sulfur on W sites in the tetragonal WSi2(110) / N-terminated TiN(111) coincidence interface, one solute atom per 0.71 nm², matched at 4:9 surface cells, rotated by 0.2°, TiN strained by 1.2% and 0.4% by RPBE (remark: not checked against measurements; an idealized interface, with no sites tried inside the TiN; the solute relaxes over 1 Å off that site) -> segregation energy from a substitutional site in bulk WSi2 (negative if bound) (most stable site) -3.93 eV
C11b WSi2 with S substituted on W sites at the (103)[010] symmetric tilt grain boundary, substituting for W on the boundary plane, one solute atom per 1.00 nm² by r2SCAN (remark: not checked against measurements) -> segregation energy from a substitutional site in bulk WSi2 (negative if bound) -0.89 eV
C substituting for Si at the coincidence interface of tetragonal WSi2(110) with Si-terminated 3C-SiC(111), one solute atom per 0.71 nm², matched at 4:9 surface cells, rotated by 0.2°, SiC strained by -1.7% and -2.5% by r2SCAN (remark: not checked against measurements; an idealized interface, with no sites tried inside the SiC; a lower, rearranged form isn't counted) -> segregation energy from a substitutional site in bulk WSi2 (negative if bound) (most stable site) -1.70 eV
Cl occupying Si sites at the coincidence-lattice interface of tetragonal WSi2(110) against Ta-terminated TaN(0001) (WC structure), one solute atom per 0.71 nm², matched at 4:9 surface cells, rotated by 0.2°, TaN strained by 3.1% and 2.3% by r2SCAN (remark: not checked against measurements; an idealized interface, with no sites tried inside the TaN) -> segregation energy from a substitutional site in bulk WSi2 (negative if bound) (most stable site) -1.67 eV